r2SCAN meta-GGA predicts that monoclinic Li4AlRhO6 (C2, no. 5) has a main component V_zz of the EFG tensor at Al of 0.12 ×10²¹ V/m², an EFG asymmetry parameter η at the Al site of 0.29, a magnitude of the Al quadrupole coupling constant of 0.441 MHz, a highest Al NQR frequency of 0.130 MHz, a main component V_zz of the EFG tensor at Rh of -9.08 ×10²¹ V/m² and an EFG asymmetry parameter η at the Rh site of 0.17.
r²SCAN+rVV10 gives trigonal Na2Pt(OH)6 (P-3, no. 147) an electron effective mass for density of states calculations of 4.2 m0, a conduction-band effective DOS at room temperature of 2.2e+20 cm^-3, an energy separation to the next conduction band of 0.04 eV, a hole effective mass m_h* of 3.6 m0, a density-of-states mass m_d* for holes of 7.0 m0 and a N_v at room temperature of 4.6e+20 cm^-3.
r2SCAN meta-GGA predicts that tetragonal BiO2 (I4/m, no. 87) has a plasma energy ħω_p of 1.98 eV, a √⟨v_F²⟩ of 2.63 ×10⁵ m/s, a ρ·λ of 34.7 ×10⁻¹⁶ Ω m², a smallest principal plasma frequency of 1.40 eV, a maximum Drude plasma frequency of 2.81 eV and a ρ_0λ along the best axis of 17.4 ×10⁻¹⁶ Ω m².
r2SCAN meta-GGA gives monoclinic Mg2Ag2Au3 (C2/m, no. 12) a shortest Mg–Au distance of 2.81 Å and a nearest-neighbour Ag–Ag distance of 2.84 Å.
r²SCAN+rVV10 predicts that triclinic TlH2I4 (P1, no. 1) has a calculated smallest direct band-gap energy E_g,dir of 1.51 eV and a calculated SOC-corrected band gap of 1.21 eV.
r2SCAN meta-GGA gives Hf4CTe5 (C2/m) a N(E_F) of 0.46 per eV per atom.
r2SCAN meta-GGA gives tetragonal LaPd9Sn2 (P4/mmm, no. 123) a formation energy of -0.6 eV per atom.
r2SCAN meta-GGA predicts that Mg6RhIn2 (P-62m) has a ρ × λ (worst axis) of 19.8 ×10⁻¹⁶ Ω m².
r2SCAN meta-GGA predicts that cubic TiNbWIr (F-43m, no. 216) has a ⟨q_Bader⟩(Ti) of 1.42 e, a ⟨q_Bader⟩(Nb) of 1.11 e, a ⟨q_Bader⟩(W) of -0.63 e and a ⟨q_Bader⟩(Ir) of -1.90 e.
r²SCAN+U predicts that triclinic MgSc2MoO6 (P1, no. 1) has an elastic stiffness C11 of 311 GPa, an elastic stiffness C12 of 145 GPa, an elastic stiffness C13 of 109 GPa, an elastic stiffness C22 of 297 GPa, an elastic stiffness C23 of 117 GPa and an elastic stiffness C33 of 245 GPa.
r2SCAN meta-GGA predicts that tetragonal Ca2Pt3AlGe4 (P-4m2, no. 115) has a wavelength of the dip in reflectivity of 460 nm and a reflectivity at the dip wavelength of 36 %.
r2SCAN meta-GGA gives tetragonal SrAu2Sn2 (P4/nmm, no. 129) a Fermi-level density of states g(E_F) in the presence of SOC of 0.37 per eV per atom.